DFT results

| crystal | symmetry | case | theory | remark | result |
|---|---|---|---|---|---|
| clean (110) surface of molybdenum | - | tetrakis(dimethylamido)molybdenum adsorbed on a full inhibitor layer of butanethiol (bound by BuSH → C4H9S* + ½ H2; 5.9 per nm²), 1.54 nm² cell, gas at 10 Pa | transition-state theory on rev-vdW-DF2//r2SCAN+rVV10 | not checked against measurements; with estimated vibrations | log10(θ) at adsorption-desorption equilibrium for the intact molecule, 250 °C, reactions ignored -11.6 |
| α-quartz SiO2 | P3221 | Al on Si's site next to Ge on Si's site, charge 0, spin 1/2, about C1 symmetry, nucleus: Ge with 4 O at 1.71 to 1.80 Å, part of the defect, 1.8 Å from the atom with the most spin | HSE06 | HSE06, which gave the structure, may spread the hole too far | germanium-73 quadrupole coupling constant (QCC) -31.5 MHz; η_EFG 0.11; Voronoi atomic spin population ρ -0.008 electrons; s-orbital spin population in the atom's PAW sphere -0.005 electrons; integrated p spin density inside the atomic PAW sphere -0.012 electrons; d-projected spin magnetization within the atom's PAW sphere 0.003 electrons |
| amorphous InGaZnO4 (cooled at 3 K/ps) | - | O atom (bonded to 2 In and 2 Zn at 1.90 to 2.21 Å), defect-free, quenched sample 7 | HSE06 on r2SCAN geometries | such values missed their lab check; a learned potential made the glass | nuclear quadrupole coupling constant C_Q of ¹⁷O -2.87 MHz |
| non-crystalline In–Ga–Zn oxide with [In]:[Ga]:[Zn] = 2:1:3 | - | O atom (bonded to 3 In and 1 Ga at 1.91 to 2.34 Å), defect-free, quenched sample 1 | LAK on r2SCAN geometries | such values missed their lab check; a learned potential made the glass | nuclear quadrupole coupling constant C_Q of ¹⁷O 2.35 MHz |
| Ni(iPr-amd) adsorbed on Si-terminated NiSi2(111) | - | iPr-amd: N,N'-diisopropylacetamidinate | rev-vdW-DF2 | - | shortest adsorbate-to-substrate Ni–Si bond distance 2.25 Å; shortest Ni_ads–Ni_surf distance 2.59 Å; shortest adsorbate-to-substrate N–Si bond distance 1.84 Å; longest C-C bond length in the adsorbate 1.53 Å; Ni–N bond distance in the adsorbate 1.94 Å; longest C–N bond in the adsorbed species 1.49 Å |
| sapphire (aluminium oxide) | - | nitrogen replacing oxygen neighboring a missing oxygen atom, in the lowest form on its migration path | DD-r2SCAN | a rival form or path lies close; not checked against measurements | lowest of the three principal elastic dipole components, charge -1, Fermi level pinned to the VBM (positive = lattice dilation) -2.8 eV; P_2 (principal elastic dipole components ordered P_1 ≤ P_2 ≤ P_3, positive = expansive), q = -1, E_F = E_VBM 3.6 eV; highest principal component of the elastic dipole tensor, P_max (charge state -1, Fermi level at the valence band maximum, positive for expansion of the host) 9.0 eV |
| amorphous In-Ga oxide (In:Ga = 1:2) | - | O atom (bonded to 2 In and 1 Ga; 3.62 Å from the defect) at interstitial H (charge -1; as a hydroxyl; nearest metals In at 2.6 Å, In at 2.8 Å, Ga at 2.9 Å, Ga at 3.0 Å and Ga at 3.4 Å) | r2SCAN | not checked against measurements; a learned potential made the glass; metals trap two of the electrons, and in HSE06 such forms are almost never as stable as charge +1; without the cell's charged background, about 0.2 eV higher per unit of positive charge; with the core hole its sign may differ | initial-state chemical shift of the O 1s binding energy from its mean in the defect-free film -0.23 eV; O 1s binding energy shift in the initial-state approximation, relative to the same atom without the defect -0.30 eV |
| Sb substituting for one Rh atom at a depth of 0.2 Å in Al/Rh-terminated RhAl(110) | - | Sb relaxes off the site | rev-vdW-DF2 | this method missed its lab check on pure metals | ΔE_sub (Sb from SbH3(g) − 3/2 H2(g), Rh to Rh(s)) -0.35 eV; energy of segregation from the corresponding site 4.3 Å deep to this site (negative if favorable) -3.89 eV |
| SiH adsorbed on Pt(111) | - | 1.29 nm² cell | r2SCAN+rVV10//rev-vdW-DF2 | the surface itself rearranges | E_f per adsorbate at 7.0 nm⁻² (average, referenced to SiH4(g) and H2(g)) -2.26 eV |
| Nb(CO)2* → Nb(CO)* + CO* on Si-terminated NbSi2(10-12) | - | - | harmonic transition-state theory on optB88-vdW//rev-vdW-DF2 | the same calculation in rev-vdW-DF2 missed its lab check on barriers; the barrier may be too low, as DFT didn't follow the whole path | log10 of the forward rate constant in s⁻¹ at 200 °C 5.6; log10 of the forward rate constant in s⁻¹ at 300 °C 6.7; log10 of the forward rate constant in s⁻¹ at 400 °C 7.5 |
| 3C-SiC | F-43m | vacancy of C next to interstitial H, in its lowest form at each charge | DD-r2SCAN | not checked against measurements | lowest of the three principal elastic dipole components, charge +1, Fermi level pinned to the VBM (positive = lattice dilation) -7.8 eV; P_2 (principal elastic dipole components ordered P_1 ≤ P_2 ≤ P_3, positive = expansive), q = +1, E_F = E_VBM -1.0 eV; highest principal component of the elastic dipole tensor, P_max (charge state +1, Fermi level at the valence band maximum, positive for expansion of the host) 13.1 eV |
| gaseous BCl2(SMe) | - | name: dichloro(methanethiolato)borane | CCSD(T)//ωB97X-D3(BJ) | not checked against measurements | vertical IP 9.99 eV; AIE 9.64 eV; EA_adiab 0.15 eV; anion VDE 1.60 eV |
| third transition state in the aqueous cleavage of the Si-N bond of Si(OH)2-NH in the ring Si(OH)2NH(SiH2NH)2 (a cluster model of silicon nitride) by F⁻ | - | 3 further explicit waters, etchant at 1 mol/L, associative path; at this point: Si-N breaks and H transfer | ωB97M-V/SMD//B3LYP-D4 | - | bond order (Wiberg) of the Si–N linkage to the departing fragment 0.21; partial charge on the central Si from IAO population analysis 1.88 e; leaving-nitrogen IAO charge -0.99 e |
| monoclinic HfO2(-111) fluorinated to 18.3 F atoms/nm² | - | O atom (bonded to Mo, and to Hf of the surface) of intact adsorbed MoO2Cl2, coverage 0.76 per nm² | HSE06 ΔSCF on r2SCAN+rVV10 geometries | not checked against measurements; the surface is metastable, as it has a lower form; a bond of the surface opens | O 1s binding energy shift relative to O bonded to Mo in gas-phase MoO2Cl2 -0.21 eV |
| M-phase (P21/c) ZrO2 (010) film with 6 layers of metal ions and vacuum on both sides | - | with 1 × (3 O replaced by 2 N) on each face per 27 Å² cell | LDA on r2SCAN+rVV10 geometries | not checked against measurements | surface energy γ (mean of both faces, relative to the crystal and free NH3 and H2O at 0 K) 5.1 J m-2; energy above the monoclinic bulk (space group P21/c), with NH3 and H2O referenced to the free molecules at 0 K 1433.2 meV per cation; oxygen-to-nitrogen exchange reaction energy of the bare film with NH3, evolving H2O, per 3 O replaced by 2 N (negative when favoured) 5.956 eV; absolute vacuum-level difference between the two surfaces 0.00 eV |
| gas-phase reaction AlCl2(NHiPr) → AlCl2 + NHiPr | - | - | CCSD(T)//PBE0-D3(BJ) | not checked against measurements | bond dissociation energy at 298 K (as an enthalpy) 425.3 kJ/mol |
| amorphous Si3N4 with 4.3 NH2 and 4.3 NH per nm² | - | reaction [CHO2]* + MoCl5 → Cl* + [CHO2]MoCl4 at a full inhibitor layer of HCOOH (bound by HCOOH + NH2* → CHO2* + NH3; 4.3 per nm²), less one molecule per cell,, 1.16 nm² cell | optB88-vdW//r2SCAN+rVV10 | not checked against measurements; its edge-sharing tetrahedra may be unusually reactive; one patch of a glass that a learned potential made; the slab has a lower form | ΔE_rxn (separated reactants → adsorbed products) -0.30 eV |
| reaction Ru(cyclo[C(CH2CH3)CCHCHCH])(EtCp)* → Ru(EtCp)* + cyclo[C(CH2CH3)CCHCHCH]* on Ru(10-15) | - | - | harmonic transition-state theory on RPBE//rev-vdW-DF2 | the barrier may be too low, as DFT didn't follow the whole path | log10 of the forward rate constant in s⁻¹ at 200 °C 1.2; log10 of the forward rate constant in s⁻¹ at 300 °C 3.1; log10 of the forward rate constant in s⁻¹ at 400 °C 4.5; log10 of the reverse rate coefficient in s⁻¹ per surface site at 300 °C, for unit coverages of the reacting species 3.3 |
| tetragonal TiAl3 (titanium trialuminide) | I4/mmm, tetragonal | Cl_i diffusion | r2SCAN+rVV10 on rescaled r2SCAN geometries | not checked against measurements | diffusion barrier in the (001) plane without zero-point correction 0.33 eV; migration energy E_m within the (001) plane including r2SCAN ZPE 0.30 eV |
| AlN(10-10), with one NH2 on each top Al and one H on each top N | - | band of the rock of NH2 bonded to Al (mixed with the Al-N stretch of NH2 bonded to Al; motion of the slab's own bonds; 7 modes per cell) at the reacting site before the step N-H* + HfCl4 → N-HfCl3* + HCl, 0.9 nm² cell | PBEsol | not checked against measurements | integrated IR absorption intensity per cell, polarised along the surface normal 66 km/mol |
| gas-phase DEA reaction SiHF2I + e⁻ → SiHFI + F⁻ | - | - | B2GP-PLYP-D3(BJ)//ωB97X-D3(BJ) | not checked against measurements | 0 K thermochemical limit for the reaction 3.25 eV |
| a-Zn2SiO4 | - | reaction Zn-O + H2O → Zn-OH + H-O of one molecule with one Zn-O bond, at one 2.09 Å bond picked for a low product, with the attacked Zn bonded to 4 O, and the leaving O to 1 Si and 2 Zn at angles of 97° and 137° to the bond | PBE0-D3(BJ) on r2SCAN+rVV10 geometries | the same calculation in r2SCAN+rVV10 missed its lab check on reaction energies; a learned potential made the glass; other bonds change too; the search is unsure in glasses with a metal; includes a settling of the glass itself | reaction energy relative to the gas-phase molecule and the pristine glass (negative = exothermic) -1.48 eV |
| non-crystalline In–Ga–Zn oxide with [In]:[Ga]:[Zn] = 1:1:4 | - | O atom (bonded to 1 In, 1 Ga and 2 Zn; to 1 In, 1 Ga and 1 Zn without the defect; 3.53 Å from the defect) at interstitial H (charge -1; as a hydroxyl; nearest metals Ga at 2.5 Å, Zn at 2.7 Å, In at 2.8 Å, Ga at 3.4 Å and Zn at 3.6 Å) | r2SCAN | not checked against measurements; a learned potential made the glass; metals trap two of the electrons, and in HSE06 such forms are almost never as stable as charge +1; includes a lasting rearrangement of the glass; without the cell's charged background, about 0.2 eV higher per unit of positive charge; with the core hole its sign may differ | initial-state chemical shift of the O 1s binding energy from its mean in the defect-free film 0.98 eV; O 1s binding energy shift in the initial-state approximation, relative to the same atom without the defect 0.87 eV |
| gaseous ZnCl2(thf) | - | name: dichloro(tetrahydrofuran)zinc | ωB97M-V without VV10//ωB97X-D3(BJ) | - | μ 6.13 D |